Within r2SCAN+rVV10, a Si atom (bonded to 2 C and 2 N, and to N of the surface) of intact adsorbed SiMe2(NMe2)2 on bare (0001)-oriented β-Si3N4 surface (at a coverage of 0.67/nm²) (remark: the surface is metastable, as it has a lower form; at best metastable, as a reacted form is lower) is found to have a minimum Si–C bond length of 1.87 Å, a longest Si–C bond length of 1.89 Å, a minimum Si–N bond length of 1.91 Å, a longest Si–N bond length of 1.95 Å, a Si–N bond length to the surface of 2.16 Å and a height z (z = 0 at the top heavy atom of the adsorbate-free surface) of 2.1 Å.